Simulation summary

MACE-MPA-0+D3(BJ) (machine-learned potential) predicts that monoclinic InGaO₃ (space group #8) has a lowest optical phonon at the zone centre (negative if imaginary) of 30.84 cm⁻¹.

MACE-MPA-0 (machine-learned potential) predicts that tetragonal TaP₂SbO₁₀ (space group #99) has a lowest optical phonon at the zone centre (negative if imaginary) of -544.3 cm⁻¹.

PET-OMAD-S+D3(BJ) (machine-learned potential) predicts that cuprite (Cu₂O) ((001) biaxial strain, ε = +1.5%) has a lowest optical phonon at the zone centre (negative if imaginary) of 24.97 cm⁻¹.

PET-OMAD-S (machine-learned potential) gives double perovskite MgPb₂TeO₆ (space group #225) a lowest optical phonon at the zone centre (negative if imaginary) of -142.0 cm⁻¹.

MACE-MPA-0 (machine-learned potential) predicts that tetragonal Sn₂HfNbO₆ (space group #123) has a lowest optical phonon at the zone centre (negative if imaginary) of -115.1 cm⁻¹.

PBE predicts that GaAlAsSb (space group R3m) (+2% biaxial strain in the (10-10) plane) has a lowest optical phonon at the zone centre (negative if imaginary) of 49.78 cm⁻¹.

PET-OMat-S (machine-learned potential) gives orthorhombic Fe₂Co₃PtNi₂ (space group #47) a lowest optical phonon at the zone centre (negative if imaginary) of 114.2 cm⁻¹.

LDA gives antifluorite K₂O (space group #225) a lowest optical phonon at the zone centre (negative if imaginary) of 157.2 cm⁻¹, a mean electronic relative permittivity of 3.222, a long-wavelength refractive index (mean over directions) of 1.795 and a birefringence (extraordinary less ordinary index) of 0.000.

LDA predicts that CuZn2InSe4 (space group I-42m) has a lowest optical phonon at the zone centre (negative if imaginary) of 62.64 cm⁻¹.

rev-vdW-DF2 gives monoclinic SnWS₄ (space group #10) a lowest optical phonon at the zone centre (negative if imaginary) of -46.81 cm⁻¹.

PBEsol predicts that tetragonal In₂PAs (space group #115) has a lowest optical phonon at the zone centre (negative if imaginary) of 59.08 cm⁻¹.

MACE-MPA-0 (machine-learned potential) gives rhombohedral Li₂MnTa₃O₈ (space group #160) a lowest optical phonon at the zone centre (negative if imaginary) of 73.76 cm⁻¹.

MACE-MPA-0 (machine-learned potential) predicts that hexagonal Pd₇Al₂Ga₂ (space group #187) has a lowest optical phonon at the zone centre (negative if imaginary) of 21.74 cm⁻¹.

MACE-MPA-0+D3(BJ) (machine-learned potential) predicts that W3MoSe5Te3 (space group Pm) has a lowest optical phonon at the zone centre (negative if imaginary) of 22.08 cm⁻¹.

PBEsol gives trigonal MgHgO₂ (space group #156) a lowest optical phonon at the zone centre (negative if imaginary) of 41.20 cm⁻¹.

PBEsol gives monoclinic Cs₂O₆IBr (space group #8) ((001) biaxial strain, ε_∥ = -3%, ε_⊥ = 0) a lowest optical phonon at the zone centre (negative if imaginary) of 58.07 cm⁻¹, a mean electronic relative permittivity of 3.621 and a long-wavelength refractive index (mean over directions) of 1.903.